Simulation summary

Q: What does PBEsol give for rhombohedral CdCr2VO6 in R3 (ordered, space group R3, 100% unlike pairs)?
A: The density of states N(E) averaged over approximately EF ± 0.4 eV is 0.378 states/eV per atom, the spin polarisation near the Fermi level is 93.08 % and the largest atomic spin magnetic moment is 2.507 μ_B.

Q: What does revTPSS give for tetragonal MnFe2Pt2Co in P4/mmm?
A: The magnetic moment is 2.08 μB per atom.

Q: What does PBEsol give for monoclinic CrAg5 in C2/m?
A: The density of states N(E) averaged over approximately EF ± 0.4 eV is 0.381 states/eV per atom and the largest atomic spin magnetic moment is 3.440 μ_B.

Q: What does MACE-MPA-0 (machine-learned potential) give for monoclinic AgGe2Te3 in C2/m (C2/m ordering)?
A: The K0 is 48 GPa.

Task: estimate the PBEsol+DMFT result for trigonal CaTiSeO6 in P312.
Answer: largest paramagnetic-state d-shell local moment at long times 0.030 μ_B and highest instantaneous on-site magnetic moment of the d electrons 1.144 μ_B

Task: estimate the r²SCAN result for tetragonal Cu2InO4 in I41/a.
Answer: magnetic moment 0.14 μB per atom

Q: What does BEEF-vdW give for orthorhombic Ta2W3Pb in Cmmm?
A: The calculated band gap is 0.00 eV.

Q: What does GLLB-SC give for Li6PO5I in F-43m (+2% biaxial strain in the (001) plane)?
A: The conduction-band effective mass is 0.53 m0.

Q: What does PBEsol give for cubic uranium dialuminide in Fd-3m (uniaxially strained by +0.8% along [001])?
A: The calculated density is 8.736 g/cm3, the mean NN distance is 2.845 Å, the shortest center-to-vertex distance in the Al coordination polyhedron is 2.689 Å, the longest Al–X distance (X = first-shell neighbor) is 2.701 Å and the average strain perpendicular to the loading direction is -0.098 %.
Measurements on unstrained UAl2 (Fd-3m) find a density of 8.137 g/cm³ (X-ray density).

Q: What does PET-OMat-S (machine-learned potential) give for tetragonal Ni4AgAl3 in P4/mmm?
A: The Voigt–Reuss–Hill shear modulus is 51.71 GPa, the E_Hill is 139.5 GPa, the elastic stiffness coefficient c11 is 236.9 GPa, the elastic stiffness coefficient c12 is 81.08 GPa, the elastic stiffness coefficient c13 is 144.7 GPa and the elastic stiffness coefficient c33 is 171.7 GPa.

Task: estimate the PBEsol result for tetragonal Ti4NbCu3 in P4/mmm.
Answer: magnetic moment 0.25 μB per atom

Task: estimate the PBEsol+U result for rhombohedral TaV2MoO6 in R3 (biaxial ε∥ = -1.6%, (0001) plane).
Answer: density of states N(E) averaged over approximately EF ± 0.2 eV 0.205 states/eV per atom, spin polarisation near the Fermi level -98.86 % and largest atomic spin magnetic moment 1.832 μ_B

Q: What does LDA give for monoclinic K4NaLiB2P4 in Cm (pressure: 2 GPa)?
A: The directional harmonic mean hole mass ⟨1/mh*⟩⁻¹ is 0.934 m0.

Task: estimate the PBEsol result for Pt4Cd3Al in I4/mmm (remark: doubtful).
Answer: K0 177 GPa

Q: What does OFR2 give for trigonal Au3InBi in P3m1 (biaxial ε∥ = +2%, (0001) plane)?
A: The density of states N(E) averaged over approximately EF ± 0.2 eV is 0.338 states/eV per atom and the half-trace of the in-plane stress tensor (compression negative) is 2.036 GPa.

Task: estimate the r²SCAN+D3(BJ) result for monoclinic Hf3Ti2S5Se5 in Cm (biaxial ε∥ = -1%, (010) plane).
Answer: V/N 22.3 Å3/atom

Q: What does r²SCAN give for monoclinic Ni5CoCu4Bi2 in Cm (remark: doubtful: it relaxed to a cell whose proportions differ from the given one's by over 8%)?
A: The calculated band gap is 0.00 eV.

Q: What does HSE06+D3(BJ) give for triclinic C12H10CuN12 in P-1 (biaxial ε∥ = +0.75%, (001) plane) (remark: doubtful)?
A: The directional harmonic mean hole mass ⟨1/mh*⟩⁻¹ is 3.916 m0.

Q: What does r²SCAN give for tetragonal PSeO in I4/mmm?
A: The calculated band gap is 0.00 eV.

Q: What does HSE06 give for cubic BaSrHgPb in F-43m?
A: The calculated band gap is 0.25 eV.

Q: What does HSE12s+SOC give for cubic ordered Hf0.5Zr0.5W2 in F-43m (using the HfZrCo4 cell parameters)?
A: The density of states N(E) averaged over approximately EF ± 0.2 eV is 0.321 states/eV per atom.

Task: estimate the HSE06 result for monoclinic BaCaAl4O8 in Pm.
Answer: V/N 11.3 Å3/atom

Task: estimate the v2-sregTM result for Ti2InN MAX phase (under uniaxial strain of -2.4% in the [1-100] direction, other dimensions fixed).
Answer: density of states N(E) averaged over approximately EF ± 0.2 eV 0.495 states/eV per atom

Task: estimate the rVV10 result for C2H6S2 in P212121.
Answer: conduction-band effective mass 1.56 m0

Q: What does PBEsol give for orthorhombic AgAu2Pb in Cmc21 (biaxial ε∥ = -1.5%, (100) plane)?
A: The V/N is 20.1 Å3/atom.

Task: estimate the MACE-MPA-0 (machine-learned potential) result for monoclinic Ba2LuBiO6 in C2/m (remark: without LO-TO splitting).
Answer: highest optical phonon frequency at Γ 671 cm-1

Q: What does PET-OMat-S (machine-learned potential) give for Ni2AgAl4 in I4mm (remark: without LO-TO splitting)?
A: The highest optical phonon frequency at Γ is 413 cm-1.

Task: estimate the r²SCAN result for rhombohedral ordered Hg0.6Cd0.4Se in R-3m (remark: doubtful: the average over energy may be far from the value at the Fermi level itself, and can even change the other way).
Answer: density of states N(E) averaged over approximately EF ± 0.2 eV 0.402 states/eV per atom

Q: What does PBEsol give for monoclinic trizinc diantimonide in C2/m (biaxial ε∥ = -1.2%, (010) plane)?
A: The calculated band gap is 0.00 eV.

Q: What does PBEsol give for rhombohedral Sc4CoAg2Ga in R-3m?
A: The formation energy is -0.39 eV per atom.

Q: What does r²SCAN give for hexagonal Mo2Cu3Ni3 in P-6m2 (sheared by +1.2% between the [0001] and [11-20] axes)?
A: The mean NN distance is 2.540 Å, the shortest center-to-vertex distance in the Cu coordination polyhedron is 2.514 Å and the longest Cu–X distance (X = first-shell neighbor) is 2.663 Å.

Task: estimate the PET-OMat-S (machine-learned potential) result for Ta2MoOs in Fm-3m (+4.5% biaxial strain in the (111) plane).
Answer: V/N 17.4 Å3/atom